DFT results

formula  system  method  remark  result
amorphous GeS2  one N2 molecule, at one cell's bottleneck, centred 2.39 Å from the nearest atom of the undisturbed glass, closest contact N to S 2.88 Å, at the transition state  r²SCAN+rVV10  a learned potential made the glass; the top is approximate, as no saddle converged  highest harmonic frequency of the guest (host atoms fixed) 2480 cm⁻¹; harmonic vibrational frequency of the guest's 2nd highest mode with the glass atoms frozen 200 cm⁻¹; 3rd highest harmonic frequency of the guest (host atoms fixed) 170 cm⁻¹; harmonic wavenumber ν̃ of the 4th highest guest mode in a rigid glass matrix 150 cm⁻¹; harmonic wavenumber ν̃ of the 5th highest guest mode in a rigid glass matrix 150 cm⁻¹
x = 1.5 composition of a-SiOₓ modeled by Si44O66  one He atom, solute at rest in its lowest-energy site in one amorphous cell, centred 3.01 Å from the nearest atom of the solute-free host, minimum solute–host separation r(He–O) = 3.02 Å  r²SCAN+rVV10  the glass is a bond-switching model  highest harmonic frequency of the guest (host atoms fixed) 110 cm⁻¹